Computed values

Q: What does r2SCAN give for Rh3Sc3SiS2 [P-62m]?
A: The net magnetization is 0.00 μB/atom.

Task: estimate the r2SCAN result for AgPd5Ni3 [I4mm].
Answer: net magnetization 0.42 μB/atom

Task: estimate the r2SCAN result for PdO2 [Pbcn].
Answer: net magnetization 0.00 μB/atom

Q: What does r²SCAN+rVV10 give for ScSBr [Pmmn]?
A: The net magnetization is 0.00 μB/atom.

Task: estimate the r²SCAN+rVV10 result for BiScTe3 [P21/m].
Answer: net magnetization 0.00 μB/atom

Q: What does r²SCAN+rVV10 give for SbBr2Cl9 [P-1]?
A: The net magnetization is 0.00 μB/atom.

Task: estimate the r²SCAN+U+rVV10 result for WCrO2Cl4 [C2/m] (remark: the magnetic order is undecided).
Answer: net magnetization 0.50 μB/atom

Task: estimate the r2SCAN result for Pb5NiHo [Pm] (remark: 4f moments left out; the magnetic order is undecided).
Answer: net magnetization 0.00 μB/atom

Task: estimate the rev-vdW-DF2 result for PoTeSe [P212121].
Answer: net magnetization 0.00 μB/atom

Q: What does rVV10 give for tetradymite-type Sb2Te2S [R-3m]?
A: The net magnetization is 0.00 μB/atom.

Task: estimate the r2SCAN result for Na2AlO4B [Pna21].
Answer: net magnetization 0.00 μB/atom

Q: What does r²SCAN+U give for CrMgF6 [R-3]?
A: The net magnetization is 0.25 μB/atom.

Task: estimate the r²SCAN+rVV10 result for Ba2TeSe [R-3m].
Answer: net magnetization 0.00 μB/atom

Q: What does r2SCAN give for YZrO2N [P-3m1]?
A: The net magnetization is 0.00 μB/atom.

Q: What does r2SCAN give for Al3MgGeN5 [Pmn21]?
A: The net magnetization is 0.00 μB/atom.

Q: What does r²SCAN+rVV10 give for ZrSiSe4 [P63/mmc]?
A: The net magnetization is 0.00 μB/atom.

Q: What does r2SCAN give for ZrZn2O4 [Pbcn]?
A: The net magnetization is 0.00 μB/atom.

Task: estimate the r2SCAN result for RuCu2O6 [Pbcn].
Answer: net magnetization 0.00 μB/atom

Task: estimate the r2SCAN result for Mo3Sc2Si4 [Pnma].
Answer: net magnetization 0.00 μB/atom

Q: What does r2SCAN give for InAgHf [F-43m]?
A: The net magnetization is 0.00 μB/atom.

Task: estimate the r2SCAN result for VBeCsS3 [Pnma] (remark: the magnetic order is undecided).
Answer: net magnetization 0.33 μB/atom

Task: estimate the r2SCAN result for WVN3 [Cmcm].
Answer: net magnetization 0.00 μB/atom

Q: What does r²SCAN+rVV10 give for YC [C2/m] (remark: the magnetic order is undecided)?
A: The net magnetization is 0.09 μB/atom.

Task: estimate the r²SCAN+U result for CuLiO2 [P21/c].
Answer: net magnetization 0.00 μB/atom